DFT results

crystal  symmetry  theory  result
Ba2AsI  R-3m  SG4  elastic constant C33 36.04 GPa; elastic constant C44 16.75 GPa; Poisson's ratio (Hill average) 0.269; longitudinal speed of sound in a polycrystal 3.016 km/s; transverse speed of sound in a polycrystal 1.696 km/s; elastic Debye temperature 164.0 K
InPbTe  R-3m, #166  rVV10  elastic constant C33 40.19 GPa; elastic constant C44 7.65 GPa; Poisson's ratio (Hill average) 0.353